With r²SCAN, we obtain for PtRuTa2 (Cmmm) (-1.6% uniaxial strain along [001]) a density of states N(E) averaged over approximately E_F ± 0.2 eV of 0.510 states/eV per atom, an E_strain of 2.606 meV atom⁻¹ and a stress along the uniaxial loading direction (positive for tension) of -3.111 GPa.